compound & system & theory & E$_{strain}$ [meV atom⁻¹] & mean in-plane stress σ$_∥$ (positive = tensile) [GPa] \\
\hline
gamma-triphosphorus pentanitride & -2.4% biaxial strain in the (001) plane & DFT-LDA & 20.55 & -15.38 \\